DFT results

C-type Sc2O3, Al_Sc, at the 8a Wyckoff position with 6 O nearest neighbours, average distance 2.12 Å by DD-RSH-CAM => distance of the Al atom from the lattice site, charge +2 0.20 Å